compound & space group & system & functional & density of states N(E) averaged over approximately EF ± 0.2 eV [states/eV per atom] \\
\hline
nickel zinc germanide Ni₂Zn₂Ge & No. 164 & - & BEEF-vdW & 0.438 \\
intermetallic Sc₃Ir₂Ga₄ & - & (001)-oriented film, ~14 Å thick, indexed on the ordered crystal's axes, outermost Ga replaced by Zn & rev-vdW-DF2 & 0.662 \\